Simulation summary

Formula, System, Theory, Remark, Result
"bond-cleaving attack of HF, accompanied by H3PO4, on the Si–N bond of the Si3N4 cluster model Si(NH2)3-NHSiH3 in water", "3 additional explicit water molecules, 1 M preassociated etchant, associative pathway", ωB97M-V/SMD//B3LYP-D4, "this method missed its lab check; in ωB97M-V/SMD it lies below a neighboring minimum, so is no barrier from that side", ΔG(separated reactants → TS2) at 25 °C (H transfer) -73.6 kJ/mol; Gibbs free energy of the fourth transition state (H transfer) relative to the separated reactants at 25 °C -99.2 kJ/mol
the aqueous cleavage of the Si-N bond of Si(OH)3-NH2 (a cluster model of silicon nitride) by acid hydrolysis with H3O⁺, "4 further explicit waters, etchant at 1 mol/L, associative path", PBE0-D3(BJ)/SMD//B3LYP-D4, "this method missed its lab check; in ωB97M-V/SMD it lies below a neighboring minimum, so is no barrier from that side", ΔG(separated reactants → TS2) at 25 °C (H transfer) -13.5 kJ/mol
reaction of HF with Ge(OH)3–OGeH3 (model compound for GeO2) that cleaves the Ge–O linkage in aqueous solution, "1 M etchant, 3 more waters treated explicitly, associative channel", PBE0-D3(BJ)/SMD//B3LYP-D4, "this method missed its lab check; in ωB97M-V/SMD it lies below a neighboring minimum, so is no barrier from that side", ΔG(separated reactants → TS2) at 25 °C (H transfer) 14.8 kJ/mol
reaction of the HF2⁻ anion with In(OH)F(H2O)–OIn(OH)2(H2O) (model compound for In2O3) that cleaves the In–O linkage in water, "explicit solvation by 3 further H2O, 1 mol dm⁻³ etchant, mechanism in which the metal first coordinates the new ligand", ωB97M-V/C-PCM//B3LYP-D4, "this method missed its lab check; in ωB97M-V/SMD it lies below a neighboring minimum, so is no barrier from that side; includes the metal's uptake of water; the metal may hold too few waters; forms with a further bridge, which can be much lower, were left out", Gibbs free energy of TS2 (In–O bond cleavage) relative to the separated reactants at 25 °C -76.3 kJ/mol
the aqueous cleavage of the Sn-O bond of Sn(CH3)(OH)2-OSn(OH)2CH3 (a cluster model of a tin-oxo resist) by HBr, "3 further explicit waters, etchant at 1 mol/L, its parts already together, a path on which the metal first binds the new group", ωB97M-V/SMD//B3LYP-D4, "this method missed its lab check; no saddle was found, so a constrained structure stands in for it; includes the metal's uptake of water; the metal may hold too few waters; forms with a further bridge, which can be much lower, were left out", Gibbs free energy of TS2 (Sn–O bond cleavage) relative to the separated reactants at 25 °C -19.1 kJ/mol
HF2⁻ attack with Si–N bond breaking at the Si(NH2)2-NH site of a Si(NH2)2NH(SiH2NH) ring cluster representing silicon nitride in aqueous medium, "1 M etchant, 3 more waters treated explicitly, associative channel", ωB97M-V/C-PCM//B3LYP-D4, "this method missed its lab check; in ωB97M-V/SMD it lies below a neighboring minimum, so is no barrier from that side", Gibbs free energy of TS2 (Si–N bond cleavage) relative to the separated reactants at 25 °C -39.0 kJ/mol
the aqueous cleavage of the Si-C bond of Si(CH3)2(OH)-CH3 (a cluster model of a low-k organosilicate) by acid hydrolysis with H3O⁺, "3 further explicit waters, etchant at 1 mol/L, dissociative path", ωB97M-V/C-PCM//B3LYP-D4, "this method missed its lab check; in ωB97M-V/SMD it lies below a neighboring minimum, so is no barrier from that side; probably too high, as the hydronium must stay beside the bond", ΔG(separated reactants → TS2) at 25 °C (H transfer) 109.5 kJ/mol
cleavage of the Ge-O bond in the Ge model cluster GeH2(GeH3)-OH by aqueous HCl, "3 additional explicit water molecules, 1 M preassociated etchant, associative pathway", PBE0-D3(BJ)/SMD//B3LYP-D4, "this method missed its lab check; no saddle was found, so a constrained structure stands in for it; in ωB97M-V/SMD it lies below a neighboring minimum, so is no barrier from that side", Gibbs free energy of TS2 (Ge–O bond cleavage) relative to the separated reactants at 25 °C -2.4 kJ/mol
H3O⁺-mediated Si–N hydrolysis in the SiN_x cluster model Si(NH2)2F-NHSiH3 in aqueous acid, "1 M etchant, 4 more waters treated explicitly, associative channel", r²SCAN-D4/SMD//B3LYP-D4, "this method missed its lab check; in ωB97M-V/SMD it lies below a neighboring minimum, so is no barrier from that side", ΔG(separated reactants → TS2) at 25 °C (H transfer) -31.7 kJ/mol
acid hydrolysis of the Si–N bond in SiH(NH2)2-NHSiH3 (a cluster model of H-rich nitride or polysilazane) by H3O⁺ in aqueous solution, "1 M etchant, 3 more waters treated explicitly, associative channel", DLPNO-CCSD(T)/CBS//B3LYP-D4 plus ωB97M-V/SMD solvation, "this method missed its lab check; in ωB97M-V/SMD it lies below a neighboring minimum, so is no barrier from that side", "ΔG(separated reactants → TS2) at 25 °C (H transfer) -13.7 kJ/mol; G_rel of the 3rd TS (2 H transfers, T = 25 °C, separated reactants as reference) -1.8 kJ/mol"
reaction of HF with Si(GeH3)3–GeH3 (model compound for SiGe) that cleaves the Si–Ge linkage in aqueous solution, "1 M etchant, 3 more waters treated explicitly, associative channel", ωB97M-V/SMD//B3LYP-D4, "this method missed its lab check; no saddle was found, so a constrained structure stands in for it", Gibbs free energy of TS2 (Si–Ge bond cleavage) relative to the separated reactants at 25 °C 123.2 kJ/mol
the aqueous cleavage of the Si-N bond of Si(OSi(OH)3)(OH)2-NHSiH3 (a cluster model of nitride with silica on it) by acid hydrolysis with H3O⁺, "3 further explicit waters, etchant at 1 mol/L, associative path", LC-ωPBE-D3(BJ)/SMD//B3LYP-D4, "this method missed its lab check; in ωB97M-V/SMD it lies below a neighboring minimum, so is no barrier from that side", ΔG(separated reactants → TS2) at 25 °C (H transfer) 26.3 kJ/mol